{"formula": "P adatom layer on the (211) face of rhodium", "case": "1.07 nm² cell", "xc": "r2SCAN+rVV10//rev-vdW-DF2", "remark": "the surface itself rearranges; the slab's lower magnetic state isn't used", "mean reaction energy per adsorbate for forming the adlayer from PH3(g) and H2(g), at 16.9 nm⁻² [eV]": -1.29}